DFT results

[PBEsol] CsAgPtF6 (P312, trigonal): bulk modulus B = 22 GPa
[rVV10] Sr2SI2 (R-3m, rhombohedral): bulk modulus B = 22 GPa
[PBEsol] GaTaSe4 (P2/c, monoclinic): bulk modulus B = 35 GPa
[PET-OMat-S (machine-learned potential)] CoPt3Si8 (Cmmm, orthorhombic): bulk modulus B = 152 GPa
[PET-OMat-S (machine-learned potential)] HfTi3Zn2 (P4mm): bulk modulus B = 104 GPa
[r2SCAN] SrPbP (P4/nmm, tetragonal): bulk modulus B = 42 GPa
[SevenNet-l3i5 (machine-learned potential)] TiWVC3 (P3m1): bulk modulus B = 319 GPa
[PBEsol] Cs2HgClBr3 (Immm, orthorhombic): bulk modulus B = 16 GPa
[PET-MAD-S 1.6 (machine-learned potential)] RbLi2P (R-3m): bulk modulus B = 23 GPa
[PET-MAD-S 1.6 (machine-learned potential)] AlSc2Hf (P4/mmm, tetragonal): bulk modulus B = 72 GPa
[PET-OMAD-S (machine-learned potential)] NbV2S3 (R32, rhombohedral): bulk modulus B = 172 GPa
[PBEsol] TaRuCoAl (P4mm, tetragonal): bulk modulus B = 224 GPa
[MACE-MPA-0 (machine-learned potential)] La2Rh3Ge (R-3m, rhombohedral): bulk modulus B = 126 GPa
[PBEsol] Cs2RbInI4 (P2/m, monoclinic): bulk modulus B = 12 GPa
[PET-OMat-S (machine-learned potential)] MgHfIrAl (F-43m, cubic): bulk modulus B = 148 GPa
[PBEsol] ScTiInAl (I4/mmm): bulk modulus B = 91 GPa